Computed values

With r²SCAN on r²SCAN+rVV10 geometries, we obtain for a surface N atom (bonded to 2 Si, and to Zr of the adsorbate; 0.3 Å below the adsorbate-free surface's top heavy atom; one of 3 alike) beside intact adsorbed ZrCl4 on bare (0001) β-Si3N4 (coverage 0.67 per nm²) (remark: the surface is metastable, as it has a lower form) a Bader charge of N (ground state) of -2.12 e and a Bader charge of N (with the core hole, counting its charge) of -1.64 e.